SiH2CH3 on Si-terminated tetragonal WSi2(112) with 4.0 N(CH3)2 nm⁻² preadsorbed, in-plane cell area 1.24 nm² by rev-vdW-DF2 → shortest bond from adsorbate Si to surface Si 2.39 Å, C-H bond length within the adsorbate 1.10 Å, C-Si bond length within the adsorbate 1.89 Å, Si-H bond length within the adsorbate 1.50 Å
single layer of MoS2, one impact of a neutral 25 eV Xe atom, incident along the normal, aimed at a point 0.1 Å from the highest Mo atom, on a line that passes 1.77 Å from S at the top and 1.80 Å from S at the top, slab at 0 K, at the moment of the greatest force on the projectile by r2SCAN+rVV10 on r2SCAN geometries (remark: not checked against measurements; one trajectory, not a mean) → potential energy (relative to the slab at rest and the projectile far away) 10.64 eV
reaction Ni(Cp)* → Ni* + (Cp)* on Ni/Si-terminated NiSi(111) precovered with 10.4 O per nm², in-plane cell area 1.16 nm² by r2SCAN+rVV10//rev-vdW-DF2 (remark: the same calculation in rev-vdW-DF2 missed its lab check on clean surfaces' barriers; the surface itself rearranges; the layer rearranges into a lower form than its reference; an adsorbed state may be short-lived; the layer has a lower arrangement that the search missed; the saddle has no imaginary mode on a rigid slab; counts from the reactant's rearranged layer; the top may be too high, as its layer is in a higher form than the reactant's; the search may have missed a lower arrangement of the layer; may include a further rebuilding of the surface) → activation barrier from the adsorbed reactant 0.56 eV
4H-SiC(000-1), with one H on each top C atom, after adsorbing 4.1 H per nm², removal of one surface atom as CH4(g), 0.98 nm² cell by RPBE//r2SCAN+rVV10 (remark: not checked against measurements; a rebuilt layer, which a real surface needn't reach; an upper bound; on the hexagonally stacked one of this polytype's two terraces) → removal energy (at the easiest site found, with any ligands taken from the surface) 1.16 eV
pristine α-Al2O3(0001), ligand transfer O* + PCl3 → O-PCl2* + Cl*, which hands Cl to a top Al atom (originally bonded to 3 O), surface area of 1.37 nm² per cell by HSE06-D3(BJ)//r2SCAN+rVV10 (remark: not checked against measurements) → reaction energy (from the separated reactants to the product, at the best site found) -2.12 eV
hafnium zirconate (HfZrO4) (No. 7), defect pair of a substitutional tungsten impurity at the hafnium site and an oxygen vacancy (W_Hf–V_O), polar orthorhombic phase, Hf and Zr in alternate (001) planes, charge +3, spin 1/2, on the O site with 2 Hf and 2 Zr at a mean 2.19 Å, about C1 symmetry, nucleus: O with 1 W at 1.98 Å and 2 Zr at 2.08 to 2.21 Å, 1.98 Å from the atom with the most spin by PBEsol on HSE06 geometries → isotropic ¹⁷O hyperfine coupling a -1.92 MHz, axial ¹⁷O hyperfine coupling b (A∥ = a + 2b) -7.25 MHz, net spin on the atom (in its Voronoi cell) 0.061 electrons
monoclinic hafnium(IV) oxide, defect pair of a substitutional niobium impurity at the hafnium site and an oxygen vacancy (Nb_Hf–V_O), charge 0, spin 1/2, on the O site with 4 Hf at a mean 2.20 Å, about C1 symmetry, nucleus: Hf with 7 O at 2.04 to 2.24 Å, 3.56 Å from the atom with the most spin by PBEsol on HSE06 geometries → net spin on the atom (in its Voronoi cell) 0.004 electrons
Si(100)-(2×1), with one H on each dimer atom, etch step (*Si)2(*SiH)SiH + F2(g) → (*Si)2SiHF + *SiHF (F2 breaking the Si-Si dimer bond; doped with As; As in place of a subsurface Si, two bonds from the site), 1.18 nm² cell by r2SCAN+rVV10 (remark: not checked against measurements; a state is metallic, and so sensitive to the k-mesh; for very heavy doping, and the dopant's effect is uncertain by about 0.1 eV) → reaction energy (from the separated reactants to the product) -7.76 eV